Simulation summary

compound, case, theory, remark, result
NH-functionalized TiN(111) with all sites of the next N plane taken by NH, "reaction N-H* + RuO4 → N-RuO3(OH)*, 0.93 nm² cell, gas at 10 Pa", transition-state theory on optB88-vdW//r2SCAN+rVV10, r2SCAN+rVV10 missed its lab check on sticking probabilities; a structure isn't fully relaxed; other bonds change too, "lg(k_rev/s⁻¹), T = 250 °C 3.9"
clean W(110), "reaction HfCp(NMe2)3 → C11H22HfN3* + H* (by C-H scission; HfCp(NMe2)3 = (cyclopentadienyl)tris(dimethylamido)hafnium) at a full inhibitor layer of isopropanol (bound by iPrOH → C3H7O* + ½ H2; 4.0 per nm²), less one molecule per cell,, 1.48 nm² cell, gas at 10 Pa", transition-state theory on optB88-vdW//r2SCAN+rVV10, not checked against measurements; a structure isn't fully relaxed; an unconfirmed saddle; with estimated vibrations, "lg(k_rev/s⁻¹), T = 250 °C 7.9"
clean Mo(110), "reaction [C4H9S]* + InMe3 → Me* + [C4H9S]InMe2 (InMe3 = trimethylindium) at a full inhibitor layer of butanethiol (bound by BuSH → C4H9S* + ½ H2; 5.9 per nm²), 1.54 nm² cell, gas at 10 Pa", transition-state theory on rev-vdW-DF2//r2SCAN+rVV10, "not checked against measurements; from a constrained structure, not a true saddle; other bonds change too; the top may be a constrained point on the way into the layer; with estimated vibrations", "lg(k_rev/s⁻¹), T = 250 °C 0.8"
bare Ru(0001), "reaction RuO4 → RuO3* + O* at a full inhibitor layer of benzenethiol (bound by PhSH → C6H5* + S* + ½ H2; 1.9 per nm²), 1.57 nm² cell, gas at 10 Pa", transition-state theory on rev-vdW-DF2//r2SCAN+rVV10, not checked against measurements; other bonds change too; with estimated vibrations, "lg(k_rev/s⁻¹), T = 250 °C -4.0"
amorphous HfO2 with 6.7 F per nm², "reaction F* + aniline → NHPh* + HF, 1.19 nm² cell, gas at 10 Pa", transition-state theory on rev-vdW-DF2//r2SCAN+rVV10, this method missed its lab check on sticking probabilities; one patch of a glass that a learned potential made; the slab has a lower form, "lg(k_rev/s⁻¹), T = 250 °C 6.2; base-10 logarithm of the reactive sticking coefficient, 250 °C -14.2"